Computed values

Sr2CP2BrI [Cm] | G0W0+BSE | binding energy of the lowest direct exciton: 0.934 eV | energy of the lowest bright exciton: 2.647 eV
Cs2RbAsF6 [Fm-3m], -0.8% [110] uniaxial strain | HSE06+BSE | binding energy of the lowest direct exciton: 1.437 eV | energy of the lowest bright exciton: 4.380 eV | refractive index at 589 nm with excitons: 1.667
RbScO2 [P6_3/mmc], under 1.5 GPa | G0W0+BSE | binding energy of the lowest direct exciton: 0.585 eV | refractive index at 589 nm with excitons: 2.026
CuAgAl2C2O2Cl8 [P1], -0.75% uniaxial strain along [010] | HSE06+BSE | binding energy of the lowest direct exciton: 3.071 eV | energy of the lowest bright exciton: 3.632 eV
BeO [P42/mnm] | HSE06+BSE | binding energy of the lowest direct exciton: 0.745 eV | refractive index at 589 nm with excitons: 1.753 [experimental value: BeO (bromellite (wurtzite type), P63mc): refractive index 1.719 (at 589 nm); BeO (wurtzite, P63mc): exciton binding energy 175 meV]
Sr2LaTaO6 [C2/m] | HSE06+BSE (remark: doubtful) | binding energy of the lowest direct exciton: 0.732 eV | energy of the lowest bright exciton: 4.866 eV | refractive index at 589 nm with excitons: 2.134
Ca2MgTeO6 [C2/m] | HSE06+BSE | binding energy of the lowest direct exciton: 0.745 eV | refractive index at 589 nm with excitons: 1.969
C3IN [P2_1/m] | HSE06+BSE | binding energy of the lowest direct exciton: 2.127 eV | energy of the lowest bright exciton: 3.788 eV
PbTi2O5 [Pmmn] | G0W0+BSE | binding energy of the lowest direct exciton: 0.590 eV | refractive index at 589 nm with excitons: 2.145
fluorite-type SrCl2 [Fm-3m], +2.4% biaxial strain in the (111) plane, other dimensions held | G0W0+BSE (remark: doubtful: the reference from which the result counts may be unsound) | binding energy of the lowest direct exciton: 0.683 eV
BeS (beryllium sulfide) [P-3m1], ε_biax = -3% in the (0001) plane, all other strains zero | HSE06+BSE | binding energy of the lowest direct exciton: 0.553 eV | refractive index at 589 nm with excitons: 2.357
K2HfCl2I4 [C2/m], +2.4% [001] uniaxial strain | G0W0+BSE | binding energy of the lowest direct exciton: 1.037 eV | energy of the lowest bright exciton: 3.515 eV | refractive index at 589 nm with excitons: 1.965